Simulation summary

According to DFT (LDA), C6Cl6 [P21/c] (+1% biaxial strain in the (100) plane, other dimensions held) (remark: doubtful) has an orientationally averaged effective hole mass (harmonic average) of 3.585 mₑ.
At the DFT-r2SCAN level, Y2ScFe9 [R-3m] shows an average DOS within approximately ±0.4 eV of the Fermi level of 0.830 states/eV per atom, a spin polarization near E_F of -62.74 % and a maximum local spin moment of 2.632 Bohr magnetons.
According to HSE06+D3, ZrPtS4 [P2/m] (+0.5% uniaxial strain along [001]) has a calculated band gap of 1.48 eV.
At the HSE12s level, a sheet of MgCl2 (+1% biaxial strain in its plane) shows a calculated lowest direct bandgap of 7.620 eV, a ΔE vs. the undeformed cell of 1.206 meV atom⁻¹ and an average in-plane stress (tensile positive) of 0.518 N/m.
According to BEEF-vdW, TiMnPd6 [P4/mmm, tetragonal] has an average DOS within approximately ±0.2 eV of the Fermi level of 0.777 states/eV per atom, a spin polarization near E_F of 2.74 % and a maximum local spin moment of 4.079 Bohr magnetons.
At the vdW-DF2 level, Ag3Sn2Sb [P4/mmm, tetragonal] shows a real refractive index (193 nm) of 0.580 and a 193 nm extinction coefficient of 1.682.
According to DFT-PBEsol, Ba3Mg2Cu2As4 [P-3m1, trigonal] (-1% [11-20] uniaxial strain) has a ΔE vs. the undeformed cell of 0.743 meV atom⁻¹ and a uniaxial stress (tension positive) of -0.929 GPa.
According to SevenNet-0 (machine-learned potential), La2MnCo3P4 [P-4m2, tetragonal] (at the lattice parameters of La2MnIr3P4) has a c44 of 24.78 GPa, a Poisson's ratio from the Hill-averaged bulk and shear moduli of 0.269, a polycrystalline longitudinal sound velocity of 3.562 km s⁻¹, a v_t (polycrystal) of 2.003 km s⁻¹ and a θ_D^el of 256.8 K.
According to DFT-PBEsol, LaLuO3 [P3m1] (+0.8% biaxial strain in the (11-20) plane) has an electron effective mass m* of 1.08 mₑ.
According to DFT-PBEsol, theta-Al2O3 (+1.12% shear deformation between [100] and [010]) (remark: doubtful: the differences between the cells may be largely numerical noise or rounding) has an electron effective mass m* of 0.37 mₑ.
According to v2-sregTM, D03 Mn3Si (-0.5% [111] uniaxial strain) has a net spin moment of 0.75 μ_B/atom.
According to PBEsol+DMFT, Fe2Pd2Ni3 [C2/m, monoclinic] (under biaxial strain of +1.6% in the (001) plane) has a highest long-lived on-site d-electron moment in the paramagnetic (PM) phase of 2.628 Bohr magnetons and an instantaneous d-shell moment (maximum over sites) of 2.819 Bohr magnetons.
At the DFT-r2SCAN level, Mg2Y6N [Fm-3m] (-2.4% biaxial strain in the (001) plane) shows a calculated density of 4.215 g/cm³, a mean nearest-neighbour distance of 2.612 Å, a shortest Y–neighbor distance in the first coordination shell of 2.369 Å, a maximum first-shell bond length around yttrium of 2.416 Å and a strain perpendicular to the (001) plane of 1.869 %.
According to rev-vdW-DF2, P4SeO7 [P-1, triclinic] (under an applied pressure of 2 GPa) has an a of 6.406 Å, a cell length b of 6.971 Å, a c lattice constant of 7.829 Å, a calculated density of 3.103 g/cm³, a mean nearest-neighbour distance of 1.627 Å and a shortest O–neighbor distance in the first coordination shell of 1.464 Å.
At the LAK level, 1T-PdSe2 (+2% [1-100] uniaxial strain) (remark: doubtful: it relaxed to a cell whose proportions differ from the given one's by over 8%) shows an average DOS within approximately ±0.2 eV of the Fermi level of 0.323 states/eV per atom, an average Fermi velocity of 3.694 10⁵ m/s, a ΔE vs. the undeformed cell of 2.236 meV atom⁻¹ and a uniaxial stress (tension positive) of 1.555 GPa.
According to DFT-r2SCAN, CrFeSi2 [Fm-3m, cubic] has an average DOS within approximately ±0.2 eV of the Fermi level of 0.964 states/eV per atom, an average Fermi velocity of 2.066 10⁵ m/s, a spin polarization near E_F of -86.39 % and a maximum local spin moment of 1.391 Bohr magnetons.